In_i in amorphous Ti38B25N37, largest interstitial voids as initial sites, relaxed, arithmetic mean over sites; RPBE on r²SCAN geometries (remark: not checked against measurements; a learned potential made the glass); solution energy (against bulk In) 2.31 eV
As2Se3 in non-crystalline form, one Ar atom, energetically preferred site in one glass model, centered 2.85 Å from the nearest atom of the unperturbed network, closest approach Ar–As at 3.40 Å; PBE0-D3(BJ) on r²SCAN+rVV10 geometries (remark: not checked against measurements; a learned potential made the glass); solution energy (from the free gas, negative if bound) -0.08 eV
TaN [P-6m2], Ar at a vacancy trap on the Ta sublattice, Ar adjacent to 6 N and 8 Ta, E_f(vacancy) included, reference states: Ar gas for the solute, pure Ta for the removed atom; r²SCAN+rVV10 on rescaled r²SCAN geometries (remark: not checked against measurements); solution energy (without zero-point energy) 10.49 eV; solution energy (with zero-point energy from r2SCAN) 10.55 eV
Ni2Si [Pnma], Cl at a vacancy trap on the Si sublattice, relative to the defect-free crystal, Cl adjacent to 9 Ni, HCl as Cl source and H2 as by-product, pure Si as reservoir for the removed Si; r²SCAN+rVV10 on rescaled r²SCAN geometries (remark: not checked against measurements); solution energy (without zero-point energy) 4.61 eV; solution energy (with zero-point energy from r2SCAN) 4.60 eV